Hf2ZrTiN4 [#25]; mBEEF; calculated band gap 0.00 eV